[HSE06 (partly with r2SCAN force constants) + T-matrix and Boltzmann transport] monoclinic gallium sesquioxide, Pd(Ga) defect, octahedral Ga site, charge +1, no free-carrier scattering, averaged over directions (remark: the same calculation in r2SCAN missed its lab check on dopants that give free carriers; the defect's scattering is probably a little low): n_defect for a 10% reduction in κL at 300 K = 2.3e+20 cm⁻³
[r2SCAN + T-matrix and Boltzmann transport] wurtzite InN (P63mc), interstitial Fe, charge +2, 4 unpaired electrons, no free-carrier scattering, averaged over directions (remark: this method missed its lab check on dopants that give free carriers; the defect's scattering is probably a little low; leaves out scattering by the defect's spin or reorientation): n_defect for a 10% reduction in κL at 300 K = 4.3e+18 cm⁻³, n_defect for a 50% reduction in κL at 300 K = 7e+19 cm⁻³